{"compound": "ordered Sn₀.₂₅Si₀.₂₅Ge₀.₅O₂", "space_group": "Pmmm, #47", "method": "rigid-ion Morse (force field)", "volume [Å3/atom]": 9.8}
{"compound": "ordered PdTe₀.₇₅S₁.₂₅", "space_group": "R3, #146", "method": "MACE-MPA-0 (machine-learned potential)", "volume [Å3/atom]": 20.4}